{"compound": "CaO2", "space_group": "C2/c", "method": "RPA@r2SCAN", "E_form [eV/atom]": -2.20, "measured": "CaO2 (C11, I4/mmm): formation enthalpy = -652.7 kJ/mol (298.15 K)"}
{"compound": "Ru3RhAl4", "space_group": "Cmmm", "method": "PET-OMat-S (machine-learned potential)", "E_form [eV/atom]": -0.76}